We ran rSCAN on the barium tin titanium oxide Ba2SnTiO6 (No. 123) (started as Pmmm) and found that its total-energy difference E − E_P4/mmm is 0.00 meV per atom.

We ran SevenNet-0 (machine-learned potential) on Pb2SnHfO6 (R3m) and found that its total-energy difference E − E_P4/mmm is -30.54 meV per atom.

When L11 NiCu (R-3m) is calculated with MACE-MPA-0 (machine-learned potential), the total-energy difference E − E_P4/mmm is -29.29 meV per atom.

When B2 TaRu (No. 221) is calculated with TPSS (remark: doubtful: it includes the strain energy of another functional's geometry), the total-energy difference E − E_P4/mmm is 32.32 meV per atom.